{"compound": "Tl3AsSe3", "space_group": "R3m, rhombohedral", "method": "r²SCAN", "lattice constant a [Å]": 10.05, "lattice constant c [Å]": 7.213, "density [g/cm³]": 7.298, "mean distance to the nearest neighbour [Å]": 2.732, "measured": "a = 9.8, c = 7.08 Å, density = 7.83 g/cm³"}
{"compound": "CsSnBr2I", "space_group": "Amm2, orthorhombic", "system": "-1% uniaxial deformation along [001]", "method": "GGA-PBEsol", "lattice constant a [Å]": 6.186, "lattice constant b [Å]": 8.184, "lattice constant c [Å]": 8.054, "density [g/cm³]": 4.384, "mean distance to the nearest neighbour [Å]": 3.146, "shortest distance from Cs to its first shell of neighbours [Å]": 4.027}
{"compound": "AgNiCrO4", "space_group": "P21/m, monoclinic", "method": "PBE+U", "lattice constant a [Å]": 5.312, "lattice constant b [Å]": 6.630, "lattice constant c [Å]": 5.341, "β of the conventional cell [°]": 116.4}
{"compound": "TaWS2Se2", "space_group": "P3m1, trigonal", "system": "+1.5% uniaxial deformation along [11-20]", "method": "PBE+D3(BJ)", "lattice constant a [Å]": 3.293, "lattice constant c [Å]": 12.34, "density [g/cm³]": 8.337, "mean distance to the nearest neighbour [Å]": 2.475, "shortest distance from S to its first shell of neighbours [Å]": 2.421, "longest distance from S to its first shell of neighbours [Å]": 2.459}
{"compound": "Li2MnF4", "space_group": "Cmmm, orthorhombic", "system": "(001) in-plane biaxial strain of -2%", "method": "GGA-PBEsol", "lattice constant a [Å]": 5.622, "lattice constant b [Å]": 8.427, "lattice constant c [Å]": 3.234, "density [g/cm³]": 3.139, "mean distance to the nearest neighbour [Å]": 1.883, "shortest distance from Li to its first shell of neighbours [Å]": 1.834}
{"compound": "TaNb3C2N2", "space_group": "I4/mmm, tetragonal", "method": "r²SCAN", "lattice constant a [Å]": 4.439, "lattice constant c [Å]": 8.894, "density [g/cm³]": 9.696, "mean distance to the nearest neighbour [Å]": 2.212, "shortest distance from Nb to its first shell of neighbours [Å]": 2.220, "longest distance from Nb to its first shell of neighbours [Å]": 2.248}
{"compound": "Li2NiAlO4", "space_group": "C2/m, monoclinic", "system": "(001) in-plane biaxial strain of -1.5%", "method": "GGA-PBEsol", "lattice constant a [Å]": 9.475, "lattice constant b [Å]": 2.800, "lattice constant c [Å]": 4.892, "density [g/cm³]": 4.245, "mean distance to the nearest neighbour [Å]": 1.946, "shortest distance from Ni to its first shell of neighbours [Å]": 1.945}
{"compound": "Ga6TeS2Se3", "space_group": "P321, trigonal", "method": "PBE+D3(BJ)", "lattice constant a [Å]": 6.524, "lattice constant c [Å]": 16.03, "density [g/cm³]": 4.762, "mean distance to the nearest neighbour [Å]": 2.442, "shortest distance from Ga to its first shell of neighbours [Å]": 2.372, "longest distance from Ga to its first shell of neighbours [Å]": 2.655}